- formation of NH2NH* and OH* from N2H4* and O* on the (001) facet of β-Mo2N terminated by both molybdenum and nitrogen: r²SCAN+rVV10//rev-vdW-DF2 (remark: the same calculation in rev-vdW-DF2 missed its lab check; a lower minimum lies just before the saddle; the top lies below the separated reactants or products) activation barrier from the separately adsorbed reactants -0.23 eV
- rhombohedral Sb2Te3 [R-3m], interstitial Ru: HSE06 (remark: an unsure finite-size correction; a lower state may be missing; spin-orbit coupling matters here, and is left out; less sure for a partly filled d or f shell; a charge may not be stable; this method missed its lab check) transition level above valence band (+1/-2) 0.20 eV, transition level below conduction band (+1/-2) 0.23 eV